rev-vdW-DF2//r2SCAN+rVV10 run on Ge(001)-(2×1) with all other surface sites capped by H, reaction F* + H* → HF(g) (recombinative desorption) at the two atoms of one dimer (Ge-F and Sn-H), 2.56 nm² slab cell (remark: not checked against measurements) finished: reaction energy to the separated products = 1.00 eV, reaction energy with products still adsorbed = 0.82 eV, energy cost of desorbing the gaseous product from the surface = 0.18 eV
r2SCAN+rVV10//rev-vdW-DF2 run on elementary step AlH(CH3)2I(ads) + Cu(ads) → Al(CH3)2I(ads) + CuH(ads) on η2-CuAl(001) (Al/Cu termination, axes b < c < a) (remark: this method puts whole depositions too far uphill) finished: ΔE_rxn (species adsorbed separately) = -0.80 eV